First-principles data

* orthorhombic Ni5Co2Cr in Pbam, no. 55: r²SCAN mean Cr Bader volume 9.8 Å3, mean Co Bader volume 10.9 Å3, mean Ni Bader volume 11.1 Å3